With r2SCAN+U+rVV10, we obtain for Cs2KMn3Cl9 (R3m) an electron density of states mass of 4.4 m_e, an effective density of conduction states at 300 K of 2.3e+20 per cm³, a distance to the next conduction band of its spin of 0.03 eV, a hole mass of 7.7 m_e, a hole density of states mass of 12 m_e and an effective density of valence states at 300 K of 9.9e+20 per cm³.

Calculations on CrUSe3 (Pnma) with r2SCAN yield a mean Bader basin volume (Cr) of 11.3 Å³, a mean Bader basin volume (U) of 20.7 Å³ and a mean Bader basin volume (Se) of 27.2 Å³.

Calculations on CaLaTi2O6 (P2) with r2SCAN+U yield a mean electron mass of 1.40 m_e.

With r2SCAN shifted to the HSE06 gap, we obtain for Ba8Y4CuW3O24 (I4/mmm) a calculated onset above band gap of 1.11 eV, an onset of direct absorption at 10 per μm of 3.67 eV, a direct absorption at 589 nm of 0.00 per μm and an efficiency of an ideal solar cell 0.5 μm thick by direct absorption of 1.6 %.